formula; symmetry; system; functional; result; expt.
TaZr2Mo5; I4/mmm; -; HISS; lowest optical phonon frequency at Γ (imaginary shown as negative) 70.34 cm⁻¹; -
Zr2SiGeO8; I-4m2; -; r²SCAN+D3(BJ)-ATM; "lowest optical phonon frequency at Γ (imaginary shown as negative) 118.3 cm⁻¹; average high-frequency dielectric constant 4.008; polarization-averaged long-wavelength refractive index 2.002; signed birefringence (nε − nω) 0.068"; -
wurtzite GaN; P63mc; +6.75% shear strain between [11-20] and [1-100]; DFT-PBEsol; "lowest optical phonon frequency at Γ (imaginary shown as negative) 132.4 cm⁻¹; direction-averaged lattice contribution to the thermal conductivity at 300 K 200.8 W/(m·K); basal-plane (⊥ c) lattice thermal conductivity at T = 300 K 204.2 W/(m·K); c-axis κ_lat at 300 K 193.9 W/(m·K); Tr(κL)/3 at 300 K with zero isotopic mass variance 270.9 W/(m·K)"; "GaN (P63mc): thermal conductivity = 2 W/(cm K) (single crystal, 1e+18 carriers per cm³, in the basal plane, 298 K, n-type, laser flash), thermal conductivity = 2 W/(cm K) (single crystal, 1e+18 carriers per cm³, along c, 298 K, n-type, laser flash); unstrained GaN (hexagonal, P63mc): thermal conductivity = 210 W/(m K)"
Fe2Si; P-3m1; biaxial ε∥ = -0.5%, (0001) plane; SevenNet-l3i5 (machine-learned potential); lowest optical phonon frequency at Γ (imaginary shown as negative) 158.1 cm⁻¹; -
Nb2TiSiC4; P3m1; -; DFT-PBEsol; lowest optical phonon frequency at Γ (imaginary shown as negative) 75.27 cm⁻¹; -
CsLuS2; P63/mmc; -; WC; lowest optical phonon frequency at Γ (imaginary shown as negative) 37.31 cm⁻¹; -
BiPS2I2; Pm; -; r²SCAN+D3(BJ); lowest optical phonon frequency at Γ (imaginary shown as negative) -246.1 cm⁻¹; -
Zr3IrCuNiAl3; P-6; -; PET-OMat-S (machine-learned potential); lowest optical phonon frequency at Γ (imaginary shown as negative) 119.2 cm⁻¹; -